Simulation summary

With HSE06 on r2SCAN geometries, we obtain for an O atom (bonded to 1 Ga and 2 Zn; 3.27 Å from the defect) at interstitial H (charge +1; as a hydroxyl; nearest metals Zn at 2.5 Å, In at 2.6 Å, Ga at 2.6 Å, Zn at 2.6 Å and Zn at 2.8 Å) in amorphous InGaZnO4 of low density (4.75 g/cm³) (remark: such values missed their lab check; a learned potential made the glass; includes a lasting rearrangement of the glass) a quadrupole coupling C_Q of ¹⁷O of 5.13 MHz.
With r2SCAN, we obtain for an O atom (bonded to 4 Ga; to 3 Ga without the defect; 2.88 Å from the defect) at an O vacancy holding one H (charge -1; as H on metal; the missing O was bonded to 3 Ga; nearest metals Ga at 1.3 Å, Ga at 2.0 Å, Ga at 2.4 Å, Ga at 3.0 Å and Ga at 3.5 Å) in amorphous Ga-Zn mixed oxide with a molar Ga-to-Zn ratio of 5:1 (remark: such values missed their lab check; a learned potential made the glass; metals trap two of the electrons, and in HSE06 such forms are almost never as stable as charge +1) a quadrupole coupling C_Q of ¹⁷O of 4.70 MHz and a field-gradient asymmetry η of 0.34.
Calculations on an O atom (bonded to 2 In and 1 Ga; 3.20 Å from the defect) at interstitial H (charge +1; as a hydroxyl; nearest metals Ga at 2.4 Å, Zn at 2.5 Å, Zn at 2.6 Å, Zn at 3.1 Å and Ga at 3.2 Å) in In-Ga-Zn oxide (amorphous, 5:1:3 metal atomic ratio) with LAK on r2SCAN geometries (remark: such values missed their lab check; a learned potential made the glass; includes a lasting rearrangement of the glass) yield a quadrupole coupling C_Q of ¹⁷O of 4.20 MHz.
Calculations on an O atom (bonded to 2 In, 1 Ga and 1 Zn at 1.87 to 2.25 Å) in amorphous In-Ga-Zn oxide (In:Ga:Zn = 4:1:1) (defect-free, quenched sample 1) with r2SCAN (remark: such values missed their lab check; a learned potential made the glass) yield a quadrupole coupling C_Q of ¹⁷O of -1.60 MHz and a field-gradient asymmetry η of 0.53.
Calculations on an O atom (bonded to 2 In and 1 Ga at 1.82 to 2.04 Å) in In-Ga-Zn oxide (amorphous, 3:1:2 metal atomic ratio) (pristine structure from quench run 3) with r2SCAN (remark: such values missed their lab check; a learned potential made the glass) yield a quadrupole coupling C_Q of ¹⁷O of 5.52 MHz and a field-gradient asymmetry η of 0.37.
Calculations on an O atom (bonded to 1 Ga and 3 Zn; 3.40 Å from the defect) at an O vacancy holding one H (charge +1; as H on metal; the missing O was bonded to 1 In and 2 Zn; nearest metals Zn at 1.8 Å, Zn at 1.9 Å, In at 2.8 Å, Zn at 2.8 Å and Zn at 3.3 Å) in In-Ga-Zn oxide (amorphous, 1:1:2 metal atomic ratio) with LAK on r2SCAN geometries (remark: such values missed their lab check; a learned potential made the glass; the sign means little, as η is near 1) yield a quadrupole coupling C_Q of ¹⁷O of 2.73 MHz.
With r2SCAN with semicore states, we obtain for an O atom (bonded to 3 In at 2.03 to 2.19 Å) in In-Ga-Zn oxide (amorphous, 10:1:1 metal atomic ratio) (pristine structure from quench run 3) (remark: such values missed their lab check; a learned potential made the glass) a quadrupole coupling C_Q of ¹⁷O of 3.44 MHz.
With HSE06 on r2SCAN geometries, we obtain for an O atom (bonded to 1 In, 1 Ga and 1 Zn; 3.85 Å from the defect) at interstitial H (charge -1; as a hydroxyl; nearest metals Zn at 2.5 Å, In at 2.5 Å, In at 2.5 Å, In at 2.7 Å and Zn at 2.9 Å) in amorphous In-Ga-Zn oxide (In:Ga:Zn = 4:2:3) (remark: such values missed their lab check; a learned potential made the glass; it may ionize in a larger cell; metals trap two of the electrons, and in HSE06 such forms are almost never as stable as charge +1) a quadrupole coupling C_Q of ¹⁷O of 3.27 MHz.
With r2SCAN, we obtain for an O atom (bonded to 1 In, 1 Ga and 2 Zn; 3.26 Å from the defect) at an O vacancy (charge +2; the missing O was bonded to 3 In and 1 Zn; nearest metals In at 2.4 Å, Zn at 2.5 Å, In at 2.6 Å, In at 2.6 Å and In at 3.4 Å) in amorphous In-Ga-Zn oxide (In:Ga:Zn = 2:1:1) (remark: such values missed their lab check; a learned potential made the glass) a quadrupole coupling C_Q of ¹⁷O of 2.37 MHz and a field-gradient asymmetry η of 0.47.
With HSE06 on r2SCAN geometries, we obtain for an O atom (neighbours Ga at 1.84 Å (which has 3 O), Ga at 1.89 Å (4 O), In at 2.14 Å (2 O); 3.08 Å from the defect) at an O vacancy holding one H (charge -1; as H on metal; the missing O was bonded to 1 Ga and 2 Zn; nearest metals Ga at 1.9 Å, Zn at 2.0 Å, Zn at 2.5 Å, Zn at 3.5 Å and Zn at 3.6 Å) in In-Ga-Zn oxide (amorphous, 1:1:4 metal atomic ratio) (remark: such values missed their lab check; a learned potential made the glass; metals trap two of the electrons, and in HSE06 such forms are almost never as stable as charge +1; includes a lasting rearrangement of the glass) a quadrupole coupling C_Q of ¹⁷O of 4.48 MHz and a field-gradient asymmetry η of 0.67.
With HSE06 on r2SCAN geometries, we obtain for an O atom (bonded to 1 In and 2 Zn; 2.77 Å from the defect) at interstitial H (charge -1; as H on metal; nearest metals Zn at 1.7 Å, In at 2.0 Å, Zn at 3.0 Å, In at 3.0 Å and Zn at 3.5 Å) in In-Ga-Zn oxide (amorphous, 2:1:3 metal atomic ratio) (remark: such values missed their lab check; a learned potential made the glass; usually not the lowest form at this charge) a quadrupole coupling C_Q of ¹⁷O of 5.63 MHz.
Calculations on an O atom (bonded to 2 In and 1 Ga; to 3 In and 1 Ga without the defect; 3.11 Å from the defect) at interstitial H (charge -1; as a hydroxyl; nearest metals In at 2.6 Å, In at 2.8 Å, Ga at 2.9 Å, Ga at 3.0 Å and Ga at 3.4 Å) in amorphous In-Ga mixed oxide with a molar In-to-Ga ratio of 1:2 with HSE06 on r2SCAN geometries (remark: such values missed their lab check; a learned potential made the glass; metals trap two of the electrons, and in HSE06 such forms are almost never as stable as charge +1; the sign means little, as η is near 1) yield a quadrupole coupling C_Q of ¹⁷O of -3.71 MHz.
With r2SCAN, we obtain for an O atom (bonded to 1 In and 3 Zn at 1.90 to 2.17 Å) in amorphous In-Ga-Zn oxide (In:Ga:Zn = 5:1:6) (defect-free, quenched sample 4) (remark: such values missed their lab check; a learned potential made the glass) a quadrupole coupling C_Q of ¹⁷O of 1.90 MHz and a field-gradient asymmetry η of 0.43.
With LAK on r2SCAN geometries, we obtain for an O atom (bonded to 1 In, 1 Ga and 2 Zn; 3.19 Å from the defect) at interstitial H (charge +1; as a hydroxyl; nearest metals Zn at 2.4 Å, In at 2.5 Å, In at 2.8 Å, Ga at 2.9 Å and Zn at 2.9 Å) in amorphous In-Ga-Zn oxide (In:Ga:Zn = 1:3:2) (remark: such values missed their lab check; a learned potential made the glass; the sign means little, as η is near 1) a quadrupole coupling C_Q of ¹⁷O of -1.87 MHz.
Calculations on an O atom (bonded to 1 In and 3 Zn at 1.92 to 2.09 Å) in amorphous In-Zn mixed oxide with a molar In-to-Zn ratio of 1:3 (pristine structure from quench run 3) with LAK on r2SCAN geometries (remark: such values missed their lab check; a learned potential made the glass; the sign means little, as η is near 1) yield a quadrupole coupling C_Q of ¹⁷O of 2.04 MHz.
Calculations on an O atom (bonded to 3 In and 1 Zn; 3.64 Å from the defect) at an O vacancy (charge +2; the missing O was bonded to 3 In; nearest metals In at 2.2 Å, In at 2.2 Å, In at 2.8 Å, In at 3.3 Å and In at 3.6 Å) in amorphous In-Zn mixed oxide with a molar In-to-Zn ratio of 2:1 with LAK on r2SCAN geometries (remark: such values missed their lab check; a learned potential made the glass; includes a lasting rearrangement of the glass) yield a quadrupole coupling C_Q of ¹⁷O of 3.92 MHz.